DFT results

At the DFT (r2SCAN) level, Ba2ZnMoO6 [Fm-3m] shows an E_f of -2.64 eV per atom.

At the DFT (PBEsol) level, orthorhombic BaCu2TiS4 [I222, #23] (at p = 1.5 GPa) shows a calculated direct gap Eg,dir of 0.460 eV.

According to DFT (PBEsol), tetragonal Ta5VPd2 [P-4m2, #115] has a net magnetization of 0.03 μB per atom.

According to r2SCANh, cubic Rb2LiRhF6 [Fm-3m, #225] has a calculated direct gap Eg,dir of 3.745 eV and a median optical transition energy of 15.14 eV.